DFT results

| Crystal | Space group | System | Functional | Result |
|---|---|---|---|---|
| Au2BaH4 | P6/mmm, hexagonal | - | DFT-r2SCAN | mass density 8.36 g/cm^3; E_hull (compound itself excluded from the hull) 18 meV/atom; energy of cohesion 2.94 eV per atom; Fermi-level density of states 0.09 per eV per atom |
| NaMgP | P4/nmm | - | DFT-r2SCAN | mass density 2.04 g/cm^3; E_hull (compound itself excluded from the hull) -100 meV/atom; energy of cohesion 2.82 eV per atom |
| TiBa3O5 | Amm2, orthorhombic | - | DFT-r2SCAN | mass density 5.96 g/cm^3; E_hull (compound itself excluded from the hull) 21 meV/atom; energy of cohesion 5.93 eV per atom |
| Pd6BTe2 | P-62m, hexagonal | - | DFT-PBE | mass density 10.21 g/cm^3; E_hull (compound itself excluded from the hull) 91 meV/atom; energy of cohesion 3.91 eV per atom; Fermi-level density of states 0.34 per eV per atom |
| Nb2GeAs | P-6m2 | - | DFT-r2SCAN | mass density 7.93 g/cm^3; energy of cohesion 5.37 eV per atom; Fermi-level density of states 0.81 per eV per atom |
| NiSrP | P-6m2, hexagonal | - | DFT-r2SCAN | mass density 4.95 g/cm^3; E_hull (compound itself excluded from the hull) 51 meV/atom; energy of cohesion 4.23 eV per atom; Fermi-level density of states 0.53 per eV per atom |
| GaMgLa | P-62m, hexagonal | - | DFT-r2SCAN | mass density 5.03 g/cm^3; E_hull (compound itself excluded from the hull) -45 meV/atom; energy of cohesion 3.38 eV per atom; Fermi-level density of states 0.15 per eV per atom |
| TiGeO4 | P2/c, monoclinic | - | DFT-r2SCAN | mass density 5.27 g/cm^3; E_hull (compound itself excluded from the hull) 30 meV/atom; energy of cohesion 5.86 eV per atom |
| PdLi | Cmmm, orthorhombic | - | DFT-r2SCAN | mass density 6.83 g/cm^3; E_hull (compound itself excluded from the hull) 21 meV/atom; energy of cohesion 3.23 eV per atom; Fermi-level density of states 0.27 per eV per atom |
| KAuSe | Cmcm | - | r2SCAN+rVV10 | mass density 6.11 g/cm^3; E_hull (compound itself excluded from the hull) -23 meV/atom; energy of cohesion 3.28 eV per atom |
| CoLiNa2F6 | I4/m, tetragonal | - | r2SCAN+U | mass density 3.57 g/cm^3; E_hull (compound itself excluded from the hull) 13 meV/atom |
| Be2RhNi | Fm-3m, cubic | nonmagnetic calculation | DFT-r2SCAN | mass density 7.75 g/cm^3; energy of cohesion 5.03 eV per atom; Fermi-level density of states 0.27 per eV per atom |